Calculated properties

| Formula | Symmetry | System | Functional | Result |
|---|---|---|---|---|
| magnesium orthotitanate | P4<sub>1</sub>22 | - | PBE0 | computed energy band gap 5.99 eV |
| CoZnO<sub>2</sub> | R-3m | initial space group C2/m | SevenNet-l3i5 (machine-learned potential) | energy per atom referenced to the P3m1 structure 77.22 meV per atom |